Crystal, Space group, Functional, Computed band gap [eV]
MgHgZn2Te4, P3m1, PBEsol+D3(BJ), 0.39